First-principles data

With EAM (force field), we obtain for orthorhombic Au$_{3}$Ag [Cmmm, no. 65] a cell volume per atom of 17 Å³/atom.